Calculated properties

Formula; Symmetry; System; Theory; Remark; Result; experimental value
Ni₃HgSnS₂; R-3m, No. 166; -; DFT-r2SCAN; -; formation energy from the elements -0.36 eV per atom; -
LiZrPt₂; P4/mmm, No. 123; -; DFT-r2SCAN; -; "D_calc 12.57 g/cm³; ΔE vs. competing phases 32 meV per atom; energy of cohesion 5.61 eV per atom; DOS at EF 0.31 per eV per atom"; -
AcRu₂As₂; I4/mmm, No. 139; -; linear response in PBEsol; -; total EPC strength 0.74; -
Ho₂SeS₂; Immm, No. 71; -; r²SCAN+rVV10; 4f moments left out; magnetic moment 0.00 μB/atom; -
Na₄CdP₂; R-3m, No. 166; -; Boltzmann equation in r²SCAN+rVV10; -; "isotropically averaged lattice contribution to the thermal conductivity at room temperature (vdW-corrected r2SCAN) 2.49 W m-1 K-1; lowest directional κL at room temperature (r2SCAN, phonon BTE) 2.30 W m-1 K-1; ratio of coherence conductivity κc to total lattice thermal conductivity κL at room temperature (BTE with the r2SCAN functional) 8 %; average phonon linewidth-to-frequency ratio at room temperature from the Boltzmann transport equation with r2SCAN 3.6 %; ratio of largest to smallest principal lattice thermal conductivity at room temperature from the phonon Boltzmann equation at the r²SCAN level 1.12"; -
NiTe2; Pa-3; -; DFT-r2SCAN; -; "D_calc 7.70 g/cm³; ΔE vs. competing phases 63 meV per atom; energy of cohesion 3.23 eV per atom; DOS at EF 0.16 per eV per atom"; NiTe2 (melonite, P-3m1): density 7.35 g/cm³ (specific gravity of mineral)
BiAuTe₃; R3m, No. 160; -; optB86b-vdW; -; magnetic moment 0.00 μB/atom; -
KBiHf₂O₆; Cm, No. 8; -; DFT-r2SCAN; -; V/N 13.8 Å3/atom; -
InTa2Se4; Imm2; -; DFT-r2SCAN; -; "D_calc 7.54 g/cm³; energy of cohesion 4.90 eV per atom; DOS at EF 0.37 per eV per atom"; -
HgTiO₃; C2/m, No. 12; temperature: 300, doping: 20; scattering in proportion to the density of states in r²SCAN with spin-orbit coupling; -; "S (n-type, 10²⁰ cm⁻³, 300 K, τ ∝ 1/DOS) -110 μV/K; thermopower at p = 10²⁰ cm⁻³ and T = 300 K with a scattering rate proportional to the density of states 304 μV/K"; -
CaCo2Si2; I4/mmm; -; DFT-PBEsol; -; "D_calc 4.90 g/cm³; DOS at EF 0.39 per eV per atom"; -
SrPbBi; P6₃/mmc, No. 194; -; r²SCAN, for the best-conducting or the mean polarisation; -; Epl of the lowest plasmon mode (best-conducting or average polarization) 3.68 eV; -